First-principles data

[rev-vdW-DF2] MoHBr3 adsorbed on the Mo(110) surface (remark: this method missed its lab check; some starts fell apart, so it may be short-lived): formation energy (against Mo(s), HBr(g) and H2(g)) = -5.84 eV
[optB88-vdW//rev-vdW-DF2] N adatom on Ru(0001) precovered with 11.8 O atoms per nm², 1.02 nm² cell (remark: the same calculation in rev-vdW-DF2 missed its lab check on clean surfaces): formation energy (against NH3(g) and H2(g)) = 1.05 eV, change in adsorption energy from the clean surface (positive if weaker) = 1.43 eV
[rev-vdW-DF2] atomic O adsorbed on Rh(211) precovered with 1.7 hfac per nm², 1.78 nm² cell, hfac: hexafluoroacetylacetonate (remark: this method missed its lab check on clean surfaces; the search may have missed a lower arrangement of the layer): formation energy (against H2O(g) and H2(g)) = 0.12 eV
[HISS] chlorine interstitial (Cl_i) in a-InGaZnO4 quenched at a rate of 270 K/ps, mean over sites, Fermi level at the conduction band minimum, against ½Cl2 (remark: a learned potential made the glass; not checked against measurements): formation energy (charge -1) = -1.64 eV